Formula, Space group, Case, Method, K0 [GPa], experiment
PbGe5P6, "Cm, No. 8", -, rVV10, 41, -
CdY2Ag, P4/mmm, -, PET-MAD-S 1.6 (machine-learned potential), 64, -
RhFe2V, "I4/mmm, No. 139", -, MACE-MPA-0 (machine-learned potential), 170, -
SrGeSO6, "P312, No. 149", -, SevenNet-l3i5 (machine-learned potential), 115, -
SnHf2SSe5, "P3m1, No. 156", -, PET-OMAD-S+D3(BJ) (machine-learned potential), 44, -
NiScLiSi, "F-43m, No. 216", -, PET-OMat-S (machine-learned potential), 115, -
ScAl2In3Se6, Cm, -, DFT-PBEsol, 50, -
Pb2Co, "I4/mcm, No. 140", -, DFT (r2SCAN), 84, -
Y6InSnC2, Fm-3m, -, hybrid DFT (HSE06), 86, -
PdSiS3, "C2/m, No. 12", -, rVV10, 30, -
TaV2WC4, "Pmm2, No. 25", -, PET-OMAD-S (machine-learned potential), 302, -
Ti3MoC3N, R3m, -, DFT-PBEsol, 299, -
PbCaSeO6, "P312, No. 149", -, DFT (LDA), 108, -
Cd2Hg4TeS3Se2, P1, -, DFT-PBEsol, 53, -
Li2Lu2STe3, C2, -, DFT-PBEsol, 26, -
Sn4GePb3, "Pmm2, No. 25", -, PET-OMat-S (machine-learned potential), 32, -
Cd2La, "Fd-3m, No. 227", -, PET-OMat-S (machine-learned potential), 50, -
Cu2ZnSnSe2S2, P-421m, 2 + 2 superlattice, PET-OMAD-S (machine-learned potential), 69, -
ScRbTeSe, "P1, No. 1", -, DFT-PBEsol, 36, -
Ta5NbCd3Ag, Amm2, -, DFT-PBEsol, 139, -
Sn2Zn2Cu4Se7S, "P1, No. 1", -, PET-MAD-S 1.6+D3(BJ) (machine-learned potential), 64, -
B4PAs2Sb, "Pmm2, No. 25", -, PET-MAD-S 1.6 (machine-learned potential), 134, -
AlLiIrZr, "F-43m, No. 216", -, DFT-PBEsol, 147, -
SnZr2S6, "C2/m, No. 12", -, HSE06+D3(BJ), 44, -
K2GeCl6, "I4/m, No. 87", -, DFT-PBEsol, 14, -
Hf4Si3Ge, "Pm, No. 6", -, PET-OMat-S (machine-learned potential), 144, -
PtW, "Pmma, No. 51", -, DFT-PBEsol, 330, -
Zn5Se3Te2, "Imm2, No. 44", -, SevenNet-0+D3(BJ) (machine-learned potential), 58, -
BiSc4Sb3S4, "I4mm, No. 107", -, DFT-PBEsol, 64, -
GaP, "Cmc21, No. 36", -, DFT (r2SCAN), 88, "GaP (zincblende, F-43m): bulk modulus 88.7 GPa"
Cs3SbTe3, "R3m, No. 160", -, DFT-PBEsol, 11, -
PbGaSc3, "Pm-3m, No. 221", -, DFT (LDA), 64, -